DFT results

When cobalt in an interstitial position (Co_i) in corundum (Al2O3) (charge 0, spin 1/2, about C1 symmetry, nucleus: O with 4 Al at 1.84 to 1.94 Å, 2.53 Å from the atom with the most spin) is calculated with HSE (remark: this charge is never the stable one), the principal ¹⁷O hyperfine value (smallest in size) is 42.3 MHz, the principal ¹⁷O hyperfine value (middle in size) is 42.6 MHz, the principal ¹⁷O hyperfine value (largest in size) is 52.4 MHz and the core-polarization part of the isotropic ¹⁷O hyperfine coupling is -2.53 MHz. When the oxygen–zirconium complex (O_i–Zr_Y) in cubic Y2O3 (charge 0, spin 1/2, on the Y site with 6 O at a mean 2.28 Å, about C1 symmetry, nucleus: O with 1 Zr at 2.15 Å and 3 Y at 2.22 to 2.34 Å, 2.51 Å from the atom with the most spin) is calculated with HSE (remark: this charge is never the stable one), the principal ¹⁷O hyperfine value (smallest in size) is -0.17 MHz, the principal ¹⁷O hyperfine value (middle in size) is -0.44 MHz, the principal ¹⁷O hyperfine value (largest in size) is -10.7 MHz and the core-polarization part of the isotropic ¹⁷O hyperfine coupling is 2.58 MHz. We ran HSE on the zirconium–nitrogen complex (ZrSi–NO) in low quartz (SiO2) (charge +2, spin 1/2, about C1 symmetry, nucleus: O with 1 Si at 1.63 Å and 1 Zr at 1.91 Å, 2.76 Å from the atom with the most spin) and found that its principal ¹⁷O hyperfine value (smallest in size) is -1.44 MHz, its principal ¹⁷O hyperfine value (middle in size) is -1.98 MHz, its principal ¹⁷O hyperfine value (largest in size) is -11.2 MHz and its core-polarization part of the isotropic ¹⁷O hyperfine coupling is 2.57 MHz. We ran HSE on the lithium–hafnium complex (LiGa–HfGa) in monoclinic Ga2O3 (charge 0, spin 1/2, on the Ga site with 6 O at a mean 2.00 Å and the Ga site with 6 O at a mean 2.00 Å, about C1 symmetry, nucleus: O with 2 Ga at 1.90 to 2.06 Å and 1 Li at 2.13 Å, with the most spin) and found that its principal ¹⁷O hyperfine value (smallest in size) is 80.0 MHz, its principal ¹⁷O hyperfine value (middle in size) is 82.8 MHz, its principal ¹⁷O hyperfine value (largest in size) is -315 MHz and its core-polarization part of the isotropic ¹⁷O hyperfine coupling is 112 MHz.